Computed values

formula & space group & system & functional & result \\
\hline
MgHf3N & Pm-3m & - & r²SCANh & volume 17.6 Å³/atom \\
Ba16FeSc7Mo8O48 & I4/mmm & - & r²SCANh & volume 13.6 Å³/atom \\
PbY2O2 & I4/mmm & - & HSE06 hybrid DFT & computed band gap 0.00 eV \\
ScNiSi & Pnma & - & r²SCAN+rVV10 & elongation of the equilibrium shape 1.15; flatness of the equilibrium shape 1.08; share of the equilibrium shape on its main form of face 35 %; mean surface energy of the equilibrium shape 1.96 J/m²; formation energy of a 5 nm particle -0.689 eV per atom; sphericity of the equilibrium shape 0.93 \\
ZrSnI6 & P-31c & - & r²SCAN+rVV10 & volume 41.3 Å³/atom \\
diopside (CaMgSi2O6) & - & - & DD-RSH-CAM & computed band gap 9.24 eV \\
Mg2SCl2 & P-3m1 & (0001) surface & r²SCAN+rVV10 & surface energy 0.10 J/m2 \\
ScTiGe & I4/mmm & - & r2SCAN meta-GGA & volume 18.7 Å³/atom \\
Hf7SiO16 & Pc & - & HSE06 hybrid DFT & computed band gap 6.24 eV \\
Ba2VO4 & I4/mmm & - & r²SCAN+U & magnetic moment 0.00 μB/atom \\
SiAs4S8 & F-43m & - & r²SCAN+rVV10 & formation energy -0.23 eV/atom \\
LaMg5Zn2 & Immm & - & r2SCAN meta-GGA & volume 22.8 Å³/atom \\